CsKZnSn in Ama2
functional: r2SCAN meta-GGA
calculated energy gap: 0.8 eV

MgLa$_{2}$Co$_{2}$ in Immm, (010)-oriented surface, t$_{film}$ = 11.4 Å
functional: DFT (PBEsol)
calculated energy gap: 0.0 eV

Ag$_{3}$PTe$_{4}$ in Pmn2$_{1}$, (100)-oriented surface, t$_{film}$ = 17.3 Å
functional: HSE06 hybrid DFT
calculated energy gap: 1.3 eV

SrAl$_{2}$Te$_{4}$, slab model of the (100) surface, thickness ≈ 12 Å, indices referred to the ordered cell, Se substituted for the outermost Te
functional: HSEsol
calculated energy gap: 2.6 eV

RbO$_{2}$Cl in Cmcm
functional: HSE06 hybrid DFT
calculated energy gap: 4.4 eV

Sr2AgAl in P21/m
functional: HSE12s
calculated energy gap: 0.0 eV

SrLa$_{2}$ in P$\bar{3}$m1
functional: WC
calculated energy gap: 0.0 eV

CoRhPtAl$_{4}$ in C2/m
functional: HSE06 hybrid DFT
calculated energy gap: 0.0 eV

Mo$_{2}$Zn in P$\bar{3}$m1, (10$\bar{1}$0)-oriented surface, t$_{film}$ = 15.3 Å
functional: r2SCAN+D3(BJ)
calculated energy gap: 0.0 eV

Tl$_{2}$Se$_{5}$ in C2/m, (110)-oriented surface, t$_{film}$ = 12.3 Å
functional: HSE06 hybrid DFT
calculated energy gap: 1.5 eV

Ba$_{2}$Pb$_{4}$HfO$_{8}$ in I4/mmm
functional: DFT (PBEsol)
calculated energy gap: 1.0 eV

AgCu$_{5}$ in Cmmm, (010)-oriented surface, t$_{film}$ = 16.4 Å
functional: HSE06 hybrid DFT
calculated energy gap: 0.0 eV